First-principles data

Fe7Co (Im-3m); r2SCAN; volume: 11.6 Å³/atom
Ca2SnO4 (Pbam); r2SCAN with independent particles and HSE06's gap, at 589 nm; birefringence at 589 nm, if that lies below the direct gap: 0.036; refractive index at 589 nm, if that lies below the direct gap: 1.89
Nb5CuSn3 (P63/mcm); r2SCAN, Reuss's bound at 300 K; Reuss bulk modulus at 300 K by r2SCAN: 159.1 GPa
Pr2Ti2O7 (P21); r2SCAN; formation energy: -3.57 eV/atom
CaAgIn4 (Cmcm); r2SCAN; formation energy: -0.31 eV/atom
Bi6Zn2Ru8O27 (C2); r2SCAN; density: 8.14 g/cm³; energy above competing phases: 44 meV/atom; cohesive energy: 4.56 eV/atom; states at Fermi level: 0.13 per eV per atom
Ta2Al4C5 (R-3m); PBEsol with the coupling to phonons; Sommerfeld coefficient γ: 5.79 mJ/(mol K²)
NiGeSb (P21/c); r2SCAN+rVV10; bulk modulus: 111 GPa